| Compound | System | Functional | Remark | Result |
|---|---|---|---|---|
| isolated slab with 6 metal-atom layers built from bulk ferroelectric Pca21 HfO₂ in the (100) orientation | polar axis c, with 1 × (O replaced by NH) on each face per 25 Å² cell | r2SCAN+rVV10 | not checked against measurements | ECoN in cation layer 1 from the surface (mean of both sides) 4.9; ECoN in cation layer 2 from the surface (mean of both sides) 6.4; ECoN in cation layer 3 from the surface (mean of both sides) 6.6 |
| a free-standing (100) film of 8 cation layers cut from tetragonal (P42/nmc) ZrO2 | indexed on a 3.6 × 3.6 × 5.2 Å cell, 2×1 cell, bare | r2SCAN+rVV10 | not checked against measurements; the film left that phase as it relaxed, and what it became depends on the search | ECoN in cation layer 1 from the surface (mean of both sides) 5.6; ECoN in cation layer 2 from the surface (mean of both sides) 6.5; ECoN in cation layer 3 from the surface (mean of both sides) 6.3; ECoN in cation layer 4 from the surface (mean of both sides) 6.4 |
| a free-standing (100) film of 6 cation layers cut from monoclinic (P21/c) Hf0.5Zr0.5O2 | Hf and Zr in alternate planes, at -1.5% biaxial strain, bare | r2SCAN+rVV10 | not checked against measurements | ECoN in cation layer 1 from the surface (mean of both sides) 5.3; ECoN in cation layer 2 from the surface (mean of both sides) 6.8; ECoN in cation layer 3 from the surface (mean of both sides) 6.8 |